Calculated properties

Formula  Case  Functional  Remark  Mean ICOHP of the intact back bonds to Cu before the modification (surface O bonded to 1 H of the added atoms) [eV]  Mean ICOHP of the intact back bonds to Cu after the modification (surface O bonded to 1 H of the added atoms) [eV]
initially clean Cu2O(111) with 7.3 adsorbed HCl molecules per nm²  A = 1.24 nm² per surface cell  r2SCAN+rVV10  a rebuilt layer, which a real surface needn't reach; from a provisional projection  -3.00  -2.55